Calculated properties

NiAs-type scandium monotelluride [P6₃/mmc] by r²SCAN → D_calc 5.58 g cm⁻³, cohesion energy 4.49 eV atom⁻¹, D(EF) 0.686 per eV per atom [measured: density = 5.65 g/cm³ (hexagonal, 298 K)]
Na₂MgSn [F4̄3m] by r²SCAN → D_calc 3.25 g cm⁻³, E_compound − E_competing phases 31 meV per atom, cohesion energy 2.03 eV atom⁻¹
MnTcO₃ [R3̄] by r²SCAN+U+rVV10 → D_calc 5.95 g cm⁻³, E_compound − E_competing phases -12 meV per atom
Mn₂ZnSb₂ [P4₂/nmc] by r²SCAN+rVV10 → D_calc 5.72 g cm⁻³, E_compound − E_competing phases 109 meV per atom, cohesion energy 2.92 eV atom⁻¹